[r2SCAN ΔSCF] amorphous Al₂O₃ sandwiched between Mo(110) electrodes with 6.2 additional O atoms/nm², O atom (bonded to 1 Nb at 2.04 Å and 3 Mo at 2.09 to 2.16 Å; bonded to the added Nb; 1.3 Å outside the electrode's outer plane) at Nb on Al's site (2.1 Å into the amorphous Al2O3 from the electrode's outer plane) in a stack (remark: atoms' shifts narrowly missed their lab check; one small model of the interface; the stack has a lower, rebuilt form): core-level O 1s binding-energy shift (relative to the same atom without the defect) = 0.21 eV
[r2SCAN+rVV10] wurtzite-type AlN with La substituting 16.7% of the cations in c-axis-oriented columns, σ = 0, Al₄₀La₈N₄₈ cell, lowest unconstrained +P → −P path found for 48 f.u. (remark: not checked against measurements): switching barrier = 85.3 meV per formula unit
[harmonic transition-state theory on rev-vdW-DF2] scission of surface-bound W(CH₂)(CH₃)₅ into surface-bound W(CH₃)₅ and CH₂ on W(110) (remark: this method missed its lab check on barriers; a lower path, on which other bonds change too, may exist; a reactant or product has no intact minimum): log10 of the backward rate constant in s⁻¹ (300 °C, per site at unit coverages) = -1.1
[PBEsol + Boltzmann transport with a constant mean free path] BaIrIn₂ in Cmcm, r2SCAN-optimized geometry with lattice parameters a < c < b (remark: the same calculation in r2SCAN missed its lab check; a component's sign depends on the scattering that is assumed; so anisotropic that a polycrystal's value can lie far from the mean): ordinary weak-field Hall coefficient at 295 K (negative if electron-like) (field along a) = -1.03 ×10⁻¹⁰ m³/C, ordinary weak-field Hall coefficient at 295 K (negative if electron-like) (field along b) = 1.79 ×10⁻¹⁰ m³/C, ordinary weak-field Hall coefficient at 295 K (negative if electron-like) (field along c) = 2.98 ×10⁻¹⁰ m³/C, ordinary weak-field Hall coefficient at 295 K (negative if electron-like) (averaged over directions) = 1.25 ×10⁻¹⁰ m³/C
[transition-state theory on r2SCAN+rVV10] non-crystalline Si₃N₄ with areal densities of 4.3 F and 4.3 NH per square nanometre, MoCl5 adsorbed, 1.16 nm² surface unit cell (remark: not checked against measurements; one patch of a glass that a learned potential made; the slab has a lower form): Arrhenius activation energy of molecular desorption (250 °C) = 0.87 eV, log10 of the prefactor of molecular desorption in s⁻¹ (250 °C) = 17.6, log10 of the rate constant of molecular desorption in s⁻¹ (150 °C) = 7.2, log10 of the rate constant of molecular desorption in s⁻¹ (250 °C) = 9.2, log10 of the rate constant of molecular desorption in s⁻¹ (350 °C) = 10.5, log10 of the rate constant of molecular desorption in s⁻¹ (450 °C) = 11.5
[RPBE ΔSCF on r2SCAN+rVV10 geometries] Mo(110), with half a layer of O in threefold hollows (2×1), surface Mo atom (bonded to O and 10 Mo, and to C of the adsorbate; 1.1 Å below the adsorbate-free surface's top heavy atom; one of 3 alike) beside intact adsorbed C2H4, coverage 0.89 per nm² (remark: a bond of the surface opens): core-level Mo 3d5/2 binding energy (from the Fermi level, calibrated to one measured line) = 228.05 eV, core-level Mo 3d5/2 binding-energy shift (relative to the substrate's own line) = 0.15 eV
[HISS] •Ga≡N3 defect near the interface of SiO₂ on polar-face GaN, 0.7 Å into the GaN from interface 1, the Ga face, (0001), of GaN against SiO2, total charge 0, reaction: Ga-H + H2O → Ga-OH + H2 (remark: one path at one site in one model; the molecule starts bonded to another atom; an end point may not be fully relaxed; not checked against measurements): energy of the initial state relative to the neutral passivated site alone and H2O in the gas = -1.80 eV
[r2SCAN+rVV10] two layers of pseudomorphic Pd on Ru(0001) (remark: the added element's arrangement is assumed): d-band centre of top-layer Pd relative to the Fermi level = -1.93 eV
[PBEsol on r2SCAN+rVV10 geometries] perovskite LaScO3, (110) film at -2% biaxial strain, space group Pnma, pseudocubic axes a ≤ b (remark: this method missed its lab check): optical permittivity along a = 5.13, optical permittivity along b = 5.13, optical permittivity along c = 5.00
[r2SCAN-D4/SMD//B3LYP-D4 with no outer waters and a literature proton hydration energy] the aqueous half-reaction [Ru(OH)4(H2O)2] + e⁻ ⇌ [Ru(OH)4(H2O)2]⁻ (remark: the same calculation in ωB97M-V/SMD missed its lab check; the method's mean absolute error on like measurements is 0.26 V): standard reduction potential vs SHE = -0.69 V
[r2SCAN+rVV10] Mo(NMe2)4 adsorbed on TiN(111), with a full layer of NH in the places of the next N, molecular adsorption, coverage 1.08 nm⁻² (remark: an idealized termination): shortest nonbonded distance from adsorbate C to surface H = 2.46 Å
[HSE06 + Boltzmann transport with a constant mean free path] HfPdGa in P6̄2c, r2SCAN-relaxed structure (remark: the same calculation in r2SCAN missed its lab check; so anisotropic that a polycrystal's value can lie far from the mean): apparent carrier density from the size of the mean Hall coefficient at 295 K = 0.418 ×10²² cm⁻³, Hall mobility at 295 K per nm of mean free path = 3.30 cm²/(V s)
[HSE06 on r2SCAN geometries] SiGe (F-43m) with In on 3.12% of the Ge sites (7.3×10²⁰ cm⁻³), ordered alloy, periodic array of neutral dopants, at the undoped r2SCAN lattice, no spin-orbit coupling (remark: this method missed its lab check): optical effective mass of the holes = 0.326 m_e, unscreened plasma energy = 1.76 eV
[r2SCAN+rVV10] hydrogenated amorphous silicon carbonitride (SiCN:H) with 21% H (modelled as Si46N32C26H28), one He atom, at one cell's bottleneck, in a ring of 6 Si, 4 C and 2 N atoms, centred 1.35 Å from the nearest atom of the undisturbed glass, closest contact He to H 1.80 Å (remark: the glass is a bond-switching model): length of the hop over the barrier = 6.7 Å, largest net move of an atom of the glass in the hop over the barrier = 0.5 Å, barrier of that single hop from its shallower side (at coarser settings) = 0.23 eV, barrier of that single hop from its deeper side (at coarser settings) = 1.32 eV
[RPBE] perfect crystal of fcc Ir, smallest cell, too small to slip, elongated along the normal to (113) at 0 K without lateral cell relaxation or shear, tensile stress counted positive: normal stress (at 18% strain) = 45.2 GPa, normal stress (at 18.75% strain) = 45.3 GPa, normal stress (at 19.5% strain) = 45.2 GPa, normal stress (at 21% strain) = 45.0 GPa, normal stress (at 24% strain) = 44.1 GPa, normal stress (at 27% strain) = 42.9 GPa
[CCSD(T)//ωB97X-D3(BJ)] production of OH⁻ plus Rh(OH)₂ by dissociative attachment of a free electron to vapor-phase Rh(OH)₃ (remark: not checked against measurements; some of this molecule's thresholds have a large triples correction): thermochemical threshold energy at 0 K = 1.12 eV